First-principles data

Task: estimate the LAK on r²SCAN geometries result for Ge (Fd-3m) with Mg on 1.56% of the Ge sites (6.8×10²⁰ cm⁻³) (periodic array of neutral dopants, at the undoped r2SCAN lattice, no spin-orbit coupling, conduction band edge taken at L) (remark: not checked against measurements; the band is ill-defined at some k-points; the Fermi level is uncertain).
Answer: hole Fermi energy measured down from the top of the valence band 0.388 eV and E_CBM − EF 0.992 eV

Task: estimate the LAK on r²SCAN geometries result for SiGe (F-43m) with a substitutional zinc concentration of 1.5×10²¹ cm⁻³ (6.25% of the germanium sublattice) (ordered alloy phase, periodic dopants in the neutral charge state, undoped r2SCAN lattice vectors, spin-orbit effects omitted) (remark: not checked against measurements).
Answer: hole Fermi energy Ev − EF of the undoped host at equal hole density in the rigid-band approximation 0.660 eV and N(EF) of the undoped host with rigid bands at the same hole concentration 7.8e+21 per eV per cm³